crystal & system & method & remark & maximum attractive force on the departing HF [eV/Å] & HF rise at max. force [Å] & ejection angle from the surface normal as the HF clears the surface [degrees] & E$_{trans}$,∥(HF) on clearing the surface [eV] & kinetic energy of the HF group about its centre of mass as it comes free [eV] & total kinetic energy of the slab atoms at the moment the HF comes clear [eV] \\
\hline
initially bare amorphous HfO2, then modified (added HF: 10.0 per nm²) & recoil ejection of HF from the surface, kick along the outward normal to the group HF as a whole, which has 1 F-Hf bond to the surface and whose F lies 1.84 Å below the highest atom, 1.19 nm² cell at 0 K, one trajectory after a recoil of 1.57 eV & r2SCAN molecular dynamics & may be off, as the trajectory didn't conserve energy well; a learned potential made the glass & 0.66 & 1.55 & 48 & 0.19 & 0.02 & 0.21 \\